We ran r²SCAN+rVV10 on the reaction C5H7O2* + H2O → Hacac + OH* at a full inhibitor layer of acetylacetone (enol) (bound by Hacac + OH* → C5H7O2* + H2O; 2.0 per nm²) on amorphous TiO2 with 4.1 OH per nm² (1.46 nm² cell) (remark: one patch of a glass that a learned potential made) and found that its Bader partial charge on the reacting Ti atom in the transition-state structure is 2.40 e and its Bader partial charge on the reacting H atom in the transition-state structure is 0.67 e.